Si(100)-(2×1), with one H on each dimer atom, then modified (H replaced by F: 0.8 per nm²), recoil ejection of F from the surface, kick along the outward normal to the F atom, which has 1 F-Si bond to the surface and is outermost, 1.18 nm² cell at 0 K / r²SCAN molecular dynamics (remark: not checked against measurements) / outward kinetic energy left to the F once it has escaped (estimated after a recoil of 6.766 eV) 0.17 eV / outward kinetic energy left to the F once it has escaped (estimated after a recoil of 8.447 eV) 2.12 eV